{"compound": "LiF surface with (100) orientation", "system": "ligand transfer F* + SiCl(CH3)3 → Cl* + SiF(CH3)3, which hands Cl to a top Li atom (originally bonded to 5 F), 1.18 nm² slab cell", "method": "r2SCAN+rVV10", "chlorine-lithium distance in the transition-state geometry, for the bond that forms [Å]": 2.32, "silicon-fluorine distance in the transition-state geometry, for the bond that forms [Å]": 1.90, "silicon-chlorine distance in the transition-state geometry, for the bond that breaks [Å]": 2.35, "fluorine-lithium distance in the transition-state geometry, for the bond that breaks [Å]": 2.38, "lower limit of the imaginary vibrational frequency at the transition state [cm-1]": 98}